## magnesium scandium molybdenum oxide (MgScMoO4) [Imma]
r²SCAN+D3(BJ) results
enthalpy of formation: -2.77 eV per atom